compound & space group & theory & result \\
\hline
CrTi₃S₈ & R3̄m & r2SCAN+rVV10 & EFG tensor eigenvalue Vzz for Cr -3.63 ×10²¹ V/m²; asymmetry parameter of the electric field gradient at Cr 0.00; size of the Cr NMR quadrupolar coupling CQ 13.2 MHz; highest zero-field quadrupole resonance frequency of the Cr nuclei 6.59 MHz; EFG tensor eigenvalue Vzz for Ti -2.01 ×10²¹ V/m²; asymmetry parameter of the electric field gradient at Ti 0.07 \\
Tl2AgNpBr8 & P2/m & r2SCAN+U & EFG tensor eigenvalue Vzz for Tl -8.62 ×10²¹ V/m²; asymmetry parameter of the electric field gradient at Tl 0.70; EFG tensor eigenvalue Vzz for Ag -1.52 ×10²¹ V/m²; asymmetry parameter of the electric field gradient at Ag 0.01 \\
Ba₄CaSn₃O₁₂ & Im3̄m & r2SCAN & EFG tensor eigenvalue Vzz for Ba 1.48 ×10²¹ V/m²; asymmetry parameter of the electric field gradient at Ba 0.00; size of the Ba NMR quadrupolar coupling CQ 8.43 MHz; highest zero-field quadrupole resonance frequency of the Ba nuclei 4.22 MHz; EFG tensor eigenvalue Vzz for Ca 0.00 ×10²¹ V/m²; EFG tensor eigenvalue Vzz for Sn -18.3 ×10²¹ V/m² \\
Co5Zn & C2/m & r2SCAN & EFG tensor eigenvalue Vzz for Zn 1.85 ×10²¹ V/m²; asymmetry parameter of the electric field gradient at Zn 0.42; size of the Zn NMR quadrupolar coupling CQ 5.45 MHz; highest zero-field quadrupole resonance frequency of the Zn nuclei 1.58 MHz \\
YZn₁₁Ga & C2/m & r2SCAN & EFG tensor eigenvalue Vzz for Y 1.55 ×10²¹ V/m²; asymmetry parameter of the electric field gradient at Y 0.31; EFG tensor eigenvalue Vzz for Ga -2.35 ×10²¹ V/m²; asymmetry parameter of the electric field gradient at Ga 0.39; size of the Ga NMR quadrupolar coupling CQ 9.72 MHz; highest zero-field quadrupole resonance frequency of the Ga nuclei 4.98 MHz \\
C28H46Li2N4 & P-1 & r2SCAN+rVV10 & EFG tensor eigenvalue Vzz for Li 0.19 ×10²¹ V/m²; asymmetry parameter of the electric field gradient at Li 0.35; size of the Li NMR quadrupolar coupling CQ 0.184 MHz; highest zero-field quadrupole resonance frequency of the Li nuclei 0.094 MHz \\
La₃Ni₂Si₂N₃ & I4/mmm & r2SCAN & EFG tensor eigenvalue Vzz for Ni -2.45 ×10²¹ V/m²; asymmetry parameter of the electric field gradient at Ni 0.00; size of the Ni NMR quadrupolar coupling CQ 9.61 MHz; highest zero-field quadrupole resonance frequency of the Ni nuclei 4.80 MHz; EFG tensor eigenvalue Vzz for Si -1.70 ×10²¹ V/m²; asymmetry parameter of the electric field gradient at Si 0.00 \\
Ca2Mg(CO3)3 & P31c & r2SCAN & EFG tensor eigenvalue Vzz for Mg -0.103 ×10²¹ V/m²; asymmetry parameter of the electric field gradient at Mg 0.00; size of the Mg NMR quadrupolar coupling CQ 0.498 MHz; highest zero-field quadrupole resonance frequency of the Mg nuclei 0.149 MHz \\